pristine iridium (111) substrate, surface Ir atom (bonded to 9 Ir, and to C of the adsorbate; 0.1 Å above the adsorbate-free surface's top heavy atom; one of 2 alike) beside intact adsorbed C2H2, coverage 0.98 per nm² by PBEsol ΔSCF on r2SCAN+rVV10 geometries → Ir 4f7/2 core-electron binding energy (CEBE) from E_F on a scale anchored to one measured line 60.59 eV, Ir 4f7/2 binding energy shift relative to the substrate peak -0.22 eV